r²SCAN+rVV10 gives Ruddlesden-Popper Sr3Ti2O7 with 1 Pb for Sr in 2 formula units (stress-free, space group P1, the ideal Ruddlesden-Popper cell's axes a ≤ b) (remark: not checked against measurements; includes local shifts around the defects) an average polar displacement of Ti along a of 0.004 Å, an avg. Ti polar shift ∥ b of 0.042 Å and an average polar displacement of Ti along c of 0.006 Å.
r²SCAN+rVV10 gives ZnMe2 adsorbed on Si(111), with one H on each top Si atom (coverage 0.87 per nm², intact) (remark: not checked against measurements) an energy of adsorption, negative when adsorption is favorable of -0.25 eV.
rev-vdW-DF2 predicts that cyclo[CH2CH2CH2CHCH] adsorbed on Al/Sc-terminated Al3Sc(111) has a smallest bond length between C of the adsorbate and Al of the surface of 2.12 Å, a smallest bond length between C of the adsorbate and Sc of the surface of 2.37 Å, a smallest bond length between H of the adsorbate and Sc of the surface of 2.29 Å and a longest C-C bond length in the adsorbate of 1.57 Å.
rev-vdW-DF2 gives NH2NH* on O-precovered Mo(110), 10.7 O nm⁻² (A = 1.12 nm²) (remark: this method missed its lab check on clean surfaces; the layer has a lower arrangement that the search missed) a formation energy relative to NH3(g) and H2(g) of -0.37 eV and an adsorption energy difference from the bare surface (positive if weaker) of 0.01 eV.
HSE06 predicts that the ferroelectric orthorhombic phase of HfO2 with 25% Zr on cation sites, the dopants filling neighbouring cation layers perpendicular to [100] one after another (σ = 0, Hf24Zr8O64 supercell) (remark: not checked against measurements) has an average high-frequency dielectric constant ε∞ of 4.49.
RPBE//r²SCAN+rVV10 gives the reaction O-H* + Al(OiPr)3 → O-Al(OiPr)2* + iPrOH (first ligand exchange) on (0001)-oriented α-Al2O3 with a hydroxylated surface, 15.3 bridge-bonded OH per nm² (surface supercell of 1.37 nm²) (remark: not checked against measurements; other bonds change too) an overall reaction energy, from separated reactants to separated products of -0.48 eV.
HSE06 predicts that an O vacancy with added 2 F near the interface of amorphous Al2O3 on amorphous InGaZnO4 (2.4 Å into the amorphous InGaZnO4 from interface 1) (remark: one site in one model; not checked against measurements) has an energy required to remove 2 F as free atoms, with the charge staying at 0 of 9.95 eV.
transition-state theory on r²SCAN+rVV10 gives the reaction Si-CH3 + NH3 → Si-NH2 + CH4 of one molecule with one Si-CH3 bond in low-k organosilicate glass (SiCOH) with a 1:1 CH3:Si ratio (Si22C22O33H66 supercell) (one bond chosen for a low TS, 1.84 Å long, coordination 3 O + 1 C at the attacked Si and 3 H + 1 Si at the leaving C, angles to the bond at that C 111°, 111°, 112°) (remark: not checked against measurements; the glass is a bond-switching model; no tunnelling or back reaction) a base-10 logarithm of the ZPE-inclusive rate prefactor in s⁻¹ at 25 °C of 13.9, a lg k at 400 °C (rate constant k in s⁻¹, reactant molecule already beside the bond) of -2.2, a reaction rate per bond at 400 °C in equilibrium with a gas reservoir at 1 bar (log10 of the value in s⁻¹) of -6.7, a base-10 logarithm of the ZPE-inclusive rate prefactor in s⁻¹ at 400 °C of 12.7, a lg k at 900 °C (rate constant k in s⁻¹, reactant molecule already beside the bond) of 3.8 and a reaction rate per bond at 900 °C in equilibrium with a gas reservoir at 1 bar (log10 of the value in s⁻¹) of -1.2.
CCSD(T)//ωB97X-D3(BJ) gives the gas-phase dissociative ionization e⁻ + Ni(PMe3) → Ni + PMe3⁺ + 2 e⁻ (remark: not checked against measurements; some of this molecule's thresholds have a large triples correction; a ground state's spin is unsure) a thermochemical onset at 0 K of 9.63 eV.
r2SCAN predicts that an O atom (bonded to 3 In and 1 Zn; 2.89 Å from the defect) at an O vacancy holding two H (charge 0; as two H on metals; the missing O was bonded to 1 In and 2 Zn; nearest metals Zn at 2.2 Å, In at 2.2 Å, Zn at 2.4 Å, In at 2.9 Å and Zn at 3.2 Å) in amorphous In-Ga-Zn oxide (In:Ga:Zn = 2:1:3) (remark: such values missed their lab check; a learned potential made the glass) has a C_Q(¹⁷O) of 2.92 MHz and an electric field gradient asymmetry parameter of 0.49.
transition-state theory on rev-vdW-DF2//r²SCAN+rVV10 predicts that the reaction MoCl5 → MoCl4* + Cl* at a full inhibitor layer of C6H6 (bound by C6H6 → C6H5* + ½ H2; 2.7 per nm²) on bare W(110) surface (at a gas pressure of 10 Pa, in a 1.48 nm² simulation cell) (remark: not checked against measurements; each molecule is taken to wait as the bound ion; from a constrained structure, not a true saddle; the adsorbed precursor is ionized, so this holds only at about one per cell; the inhibitors move aside, over an unknown barrier; the rate leaves out the wait in a deeper state, so may be far too fast; the top may be a constrained point on the way into the layer; with estimated vibrations) has an Arrhenius activation energy Ea with the adsorbed state as initial state, T = 400 °C of 1.36 eV, a decadic logarithm of the rate coefficient in s⁻¹ for reaction out of the adsorbed state at 400 °C of 2.5 and a log10 of the forward rate per site in s⁻¹ at 400 °C, ignoring the reverse reaction of -0.5.
vdW-DF2 gives BF3 adsorbed on bare Ta(110) (coverage 0.81 per nm², intact) a shortest F_ads–Ta_surf bond distance of 2.26 Å.